First-principles data

Ag4SF2 [P21/m] by HSE → calculated Eg^dir 1.00 eV, calculated fundamental gap including spin–orbit effects 0.70 eV, calculated min. direct gap (incl. SOC) 0.97 eV
Ba2SrY2Cu2PtO10 [C2/m] by HSE → calculated Eg^dir 3.68 eV, calculated fundamental gap including spin–orbit effects 3.54 eV
LiNiAmF6 [P-31c] by HSE → calculated Eg^dir 3.66 eV
Rb2TeBr4F2 [C2/m] by HSE → calculated Eg^dir 3.23 eV, calculated fundamental gap including spin–orbit effects 2.79 eV, calculated min. direct gap (incl. SOC) 3.09 eV
NaLiBaGeS4 [I-4] by HSE → calculated Eg^dir 3.54 eV, calculated fundamental gap including spin–orbit effects 3.54 eV
LaAu3Te3 [R-3] by HSE → calculated Eg^dir 0.32 eV, calculated fundamental gap including spin–orbit effects 0.05 eV, calculated min. direct gap (incl. SOC) 0.17 eV
C17H11Cl2CuN3 [P-1] by r²SCAN+rVV10 → calculated Eg^dir 1.41 eV
Li2CuHfO4 [I-4m2] by r²SCAN → calculated Eg^dir 0.62 eV, calculated fundamental gap including spin–orbit effects 0.59 eV
SrYInCl6 [P-31c] by r²SCAN+rVV10 → calculated Eg^dir 3.87 eV
RbKMnBr4 [P21/m] by HSE → calculated Eg^dir 4.86 eV
LiTlZnBr4 [P21/m] by HSE → calculated Eg^dir 4.77 eV, calculated fundamental gap including spin–orbit effects 4.33 eV, calculated min. direct gap (incl. SOC) 4.48 eV
ZnBeTe2 [P3m1] by HSE → calculated Eg^dir 2.79 eV, calculated fundamental gap including spin–orbit effects 2.21 eV, calculated min. direct gap (incl. SOC) 2.47 eV
TlPaBr6 [C2/m] by HSE → calculated Eg^dir 3.39 eV, calculated fundamental gap including spin–orbit effects 3.11 eV, calculated min. direct gap (incl. SOC) 3.15 eV
CrCoSi [Pnma] by HSE → calculated Eg^dir 0.90 eV
BiCdO2At [P21/m] by r²SCAN+rVV10 → calculated Eg^dir 2.17 eV, calculated fundamental gap including spin–orbit effects 1.18 eV, calculated min. direct gap (incl. SOC) 1.41 eV
EuSnBr4 [R-3m] by HSE → calculated Eg^dir 1.69 eV